DFT results

1. Gd2Mn2O7 in No. 12, -3.6% [100] uniaxial strain: DFT (PBEsol) maximum first-shell bond length around gadolinium 2.305 Å, average transverse strain 1.889 %
2. weberite-type Gd3NbO7 in No. 20, 10 GPa: DFT (PBEsol) maximum first-shell bond length around gadolinium 2.540 Å, volume strain εV -6.269 %